scalar-relativistic MP2 gives the isolated neutral Cl–Re diatomic system (pair energy minus the sum of the isolated-atom energies, lowest state found) (remark: not checked against measurements; lacks spin-orbit coupling, which matters here; less sure, as one determinant describes the pair poorly) a V(r = 2 Å) of -2.435 eV.

HSE06 ΔSCF on r²SCAN geometries predicts that an In atom (neighbours O at 2.12, 2.17, 2.17, 2.20, 2.21 and 2.24 Å; nearest metal Zn at 3.02 Å) in amorphous In-Zn oxide (In:Zn = 2:1) (defect-free, quenched sample 1) (remark: not checked against measurements; a learned potential made the glass) has a ΔE_B(In 3d) with respect to the pristine-film In average of -0.26 eV.

DD-PBE0 gives an O vacancy in amorphous InGaZnO4 (cooled at 3 K/ps) (168-atom sample no. 3) (remark: a learned potential made the glass; not checked against measurements) a minimax barrier for long-range diffusion starting at the lowest-energy site, charge state +2 of 1.43 eV.

r²SCAN on r²SCAN+rVV10 geometries gives a Si atom (in SiH; bonded to H, and to 3 Ru of the surface; one of 2 alike) of reacted Si2H6 (split into H2Si2 (on Ru) and 4 × H (on Ru)) on bare Ru(0001) (coverage 0.99 per nm²) (remark: other products may be lower) a Bader charge on Si in the ground state of 1.44 e, a QTAIM charge of Si in the presence of the core hole, including the hole's charge of 0.32 e and an adsorbate's uptake of Bader electrons in response to core ionisation (overstates the charge transfer) of 1.75.

r²SCAN+rVV10 gives one Cs atom on free-standing pristine monolayer h-BN (at the transition state for passing through) a distance from the sheet's mid-plane of 0.11 Å, a Bader effective charge of Cs, positive for electron loss of 0.77 e, a Hirshfeld atomic spin moment, Cs of 0.12 μB, a total magnetic moment of 1 μB, a minimum Cs–B distance of 2.43 Å and a minimum Cs–N distance of 2.49 Å.

r2SCAN predicts that (Li, In)-codoped w-ZnO with Li on 4.17% and In on 4.17% of cation sites (unstressed, disorder represented by a single Zn₄₄Li₂In₂O₄₈ quasirandom cell) (remark: not checked against measurements) has a lattice parameter a of 3.247 Å and a unit-cell parameter c of 5.213 Å.

LDA predicts that Al₀.₆₇Sc₀.₃₃N (wurtzite), Ge content 6.25% of cation sites, compensating cation vacancies 2.08% of cation sites (zero stress, one Al₂₈Sc₁₆Ge₃N₄₈ SQS supercell, coherent switching path through the planar layered-hexagonal structure) (remark: the same calculation in r2SCAN+rVV10 missed its lab check; real films switch at far lower fields) has an intrinsic coercive field for forward switching, from the steepest slope of the energy path of 10.5 MV/cm and an intrinsic coercive field for backward switching, from the steepest slope of the energy path of 11.3 MV/cm.

r²SCAN+rVV10 predicts that a C atom (in a molecule with no bond to the surface; bonded to 3 H and Si; one of 3 alike) of intact adsorbed SiMe3(NEt2) on amorphous SiO2 with 4.1 OH per nm² (coverage 0.69 per nm²) (remark: one small patch, and a learned potential made the glass; the surface is metastable, as it has a lower form; at best metastable, as a reacted form is lower) has an internuclear distance of the carbon-hydrogen bond of 1.09 Å, an internuclear distance of the carbon-silicon bond of 1.86 Å and a vertical offset Δz from the highest non-H atom of the pre-adsorption surface of 0.2 Å.